Computed values

* CaZn2Sb2 (P-3m1), (11-20) surface, 6.6 Å film: LDA mean distance to the nearest neighbour 2.712 Å, distance between the film's outermost nuclei 4.796 Å, shortest distance between two atoms 2.606 Å
* cobalt titanium oxide CoTiO₃ (R-3, rhombohedral), (0001) surface, thickness t = 14.0 Å: PBE mean distance to the nearest neighbour 1.905 Å, distance between the film's outermost nuclei 12.26 Å, shortest distance between two atoms 1.859 Å
* cadmium magnesium oxide CdMg₃O₄ (Cm, monoclinic), (010) surface, thickness t = 8.4 Å: PBE mean distance to the nearest neighbour 1.976 Å, distance between the film's outermost nuclei 7.101 Å, shortest distance between two atoms 1.903 Å
* β-Ge₃N₄ (P6₃/m, hexagonal), (0001) surface, thickness t = 7.7 Å: LDA mean distance to the nearest neighbour 1.784 Å, distance between the film's outermost nuclei 6.771 Å, shortest distance between two atoms 1.715 Å
* Al (Fm-3m, cubic), (110) surface, thickness t = 7.1 Å: PBEsol mean distance to the nearest neighbour 2.772 Å, distance between the film's outermost nuclei 5.515 Å, shortest distance between two atoms 2.757 Å
* In₂O₂ClBr (Pmm2, orthorhombic), freestanding sheet, thickness 1 layer: PBE+D3(BJ) mean distance to the nearest neighbour 2.304 Å, height between the outermost atoms 5.813 Å, lattice constant a 3.601 Å, lattice constant b 4.088 Å
* Hf3SSe3Te2 (Cm), sheet, 1 layer: PBE+D3(BJ) mean distance to the nearest neighbour 2.662 Å, height between the outermost atoms 3.803 Å, lattice constant a 3.720 Å, lattice constant b 19.61 Å
* iridarsenite (IrAs2) (P21/c), (001) surface, 11.4 Å film: PBEsol mean distance to the nearest neighbour 2.397 Å, distance between the film's outermost nuclei 9.386 Å, shortest distance between two atoms 2.355 Å
* BiSbS3 (R3m), sheet, 1 layer: PBE+D3(BJ) mean distance to the nearest neighbour 2.734 Å, height between the outermost atoms 6.579 Å, lattice constant a 3.934 Å
* intermetallic NiFe, (001)-oriented film, thickness ≈ 9 Å, indexed as {110} in the underlying cubic cell, Cu substituted for the outermost Fe: PBE mean distance to the nearest neighbour 2.451 Å, height between the outermost atoms 7.513 Å, distance from a replaced site to the nearest atom of the rest of the film 2.492 Å
* indium gallium aluminum arsenide In₂GaAl₃As₆ (C2/m, monoclinic), (100) surface, thickness t = 20.4 Å: LDA mean distance to the nearest neighbour 2.596 Å, distance between the film's outermost nuclei 19.36 Å, shortest distance between two atoms 2.455 Å
* vanadium cobalt silicide VCoSi (F-43m, cubic), (110) surface, thickness t = 15.3 Å: PBE mean distance to the nearest neighbour 2.306 Å, distance between the film's outermost nuclei 13.33 Å, shortest distance between two atoms 2.250 Å
* wurtzite InN (P6₃mc, hexagonal), (11-20) surface, thickness t = 9.0 Å: PBE mean distance to the nearest neighbour 2.139 Å, distance between the film's outermost nuclei 7.246 Å, shortest distance between two atoms 2.083 Å
* MnSiSb₂ (P3m1, trigonal), (11-20) surface, thickness t = 6.0 Å: PBEsol mean distance to the nearest neighbour 2.573 Å, distance between the film's outermost nuclei 4.596 Å, shortest distance between two atoms 2.340 Å
* MgLuYAl (F-43m), (110) surface, 7.6 Å film: PBEsol mean distance to the nearest neighbour 3.069 Å, distance between the film's outermost nuclei 5.615 Å, shortest distance between two atoms 3.042 Å
* intermetallic AuCuSn₂, (10-10)-oriented film, about 7 Å thick, with germanium in place of the outermost tin: PBEsol mean distance to the nearest neighbour 2.562 Å, height between the outermost atoms 4.914 Å, distance from a replaced site to the nearest atom of the rest of the film 2.507 Å
* manganese sulfide MnS₂ (Pa-3, cubic), (001) surface, thickness t = 11.0 Å: PBE mean distance to the nearest neighbour 2.253 Å, distance between the film's outermost nuclei 10.01 Å, shortest distance between two atoms 2.233 Å
* gallium aluminum oxide GaAl₃O₆ (R-3, rhombohedral), (11-20) surface, thickness t = 7.3 Å: PBEsol mean distance to the nearest neighbour 1.812 Å, distance between the film's outermost nuclei 6.696 Å, shortest distance between two atoms 1.703 Å
* intermetallic RuRhAgAl (F-43m, cubic), (110) surface, thickness t = 4.4 Å: PBE mean distance to the nearest neighbour 2.594 Å, distance between the film's outermost nuclei 3.293 Å, shortest distance between two atoms 2.523 Å
* rock-salt VC (Fm-3m), (001) surface, 10.3 Å film: r2SCAN mean distance to the nearest neighbour 2.013 Å, distance between the film's outermost nuclei 8.394 Å, shortest distance between two atoms 1.936 Å
* intermetallic NiCuAl (I4mm, tetragonal), (100) surface, thickness t = 5.8 Å: PBEsol mean distance to the nearest neighbour 2.410 Å, distance between the film's outermost nuclei 4.287 Å, shortest distance between two atoms 2.387 Å
* RuIrSi2, (110) film, about 15 Å thick, with Ni for the outermost Ru: PBEsol mean distance to the nearest neighbour 2.446 Å, height between the outermost atoms 12.73 Å, distance from a replaced site to the nearest atom of the rest of the film 2.287 Å
* cesium rubidium gold selenide CsRbAu₂Se₂ (Amm2, orthorhombic), (010) surface, thickness t = 14.3 Å: PBE mean distance to the nearest neighbour 2.822 Å, distance between the film's outermost nuclei 11.28 Å, shortest distance between two atoms 2.450 Å
* fcc Ir (Fm-3m), (111) surface, 11.2 Å film: PBE mean distance to the nearest neighbour 2.706 Å, distance between the film's outermost nuclei 8.836 Å, shortest distance between two atoms 2.699 Å
* perovskite NaSbO₃ (Pnma, orthorhombic), (100) surface, thickness t = 5.5 Å: r2SCAN mean distance to the nearest neighbour 1.995 Å, distance between the film's outermost nuclei 4.968 Å, shortest distance between two atoms 1.857 Å
* MgScGaO4 (R3m), (11-20) surface, 8.3 Å film: PBE mean distance to the nearest neighbour 1.956 Å, distance between the film's outermost nuclei 6.971 Å, shortest distance between two atoms 1.867 Å
* HgCdSSe (P3m1, trigonal), (11-20) surface, thickness t = 4.3 Å: PBE mean distance to the nearest neighbour 2.514 Å, distance between the film's outermost nuclei 2.755 Å, shortest distance between two atoms 2.475 Å
* BiAl₄As₂Sb (R3m, rhombohedral), (11-20) surface, thickness t = 8.5 Å: PBE mean distance to the nearest neighbour 2.534 Å, distance between the film's outermost nuclei 7.628 Å, shortest distance between two atoms 2.456 Å
* ZrTiO4 (P21212), (010) surface, 5.1 Å film: PBE mean distance to the nearest neighbour 1.875 Å, distance between the film's outermost nuclei 4.162 Å, shortest distance between two atoms 1.809 Å
* Hf₂CN (C2/m, monoclinic), (100) surface, thickness t = 4.9 Å: PBE mean distance to the nearest neighbour 2.227 Å, distance between the film's outermost nuclei 3.178 Å, shortest distance between two atoms 2.208 Å
* In₂PSb, (11-20)-oriented film, about 8 Å thick, orientation given in the ordered crystal's axes, with arsenic in place of the outermost phosphorus: PBE mean distance to the nearest neighbour 2.797 Å, height between the outermost atoms 6.316 Å, distance from a replaced site to the nearest atom of the rest of the film 2.724 Å
* niobium tungsten sulfide NbW₂S₆ (Cm, monoclinic), freestanding sheet, layer count 2: PBE+D3(BJ) mean distance to the nearest neighbour 2.412 Å, height between the outermost atoms 9.091 Å, mean spacing of the layers 5.928 Å